DFT-PBE predicts that BNb3Si3Ta2 [No. 193] has a calculated bandgap energy of 0.00 eV.
DFT-PBE predicts that SrZnGe [P63/mmc] has a calculated bandgap energy of 0.00 eV.
DFT-r2SCAN gives CdF3Tl [No. 38] a calculated bandgap energy of 4.46 eV.
DFT-PBE gives AlNiScV [No. 216] a calculated bandgap energy of 0.00 eV.
DFT-HSE06 gives OSn [No. 14] a calculated bandgap energy of 1.94 eV. As measured, OSn (P4/nmm) has a band gap of 0.7 eV (indirect, optical absorption).
DFT-r2SCAN predicts that C8Ta4W3Zr [No. 166] has a calculated bandgap energy of 0.00 eV.
DFT-HSE06 predicts that KPSSe2 [No. 71] has a calculated bandgap energy of 1.90 eV.
GW (G₀W₀@r²SCAN) predicts that AsLiSr [No. 194] (start: r²SCAN) has a calculated bandgap energy of 2.33 eV.